rhombohedral Al4C3 by DFT (r2SCAN) => heat of formation -0.3 eV/atom; vs observed: formation enthalpy -208.8 kJ/mol (298 K)
YAlO3 [Imma, No. 74], neutral vacancy on the yttrium sublattice, 40-atom simulation cell, with respect to the elemental phases by DFT (r2SCAN) => defect formation enthalpy ΔHf 13.6 eV
(10-10) NiFe surface [R-3m, No. 166], 4.3-Å-thick slab by DFT (PBE) => average DOS within approximately ±0.2 eV of the Fermi level 1.095 states/eV per atom, spin polarization near EF -71.15 %, largest on-site spin moment 2.972 μ_B
Ga8P6AsSb [Cm, No. 8] by MACE-MPA-0 (machine-learned potential) => heat of formation -0.4 eV/atom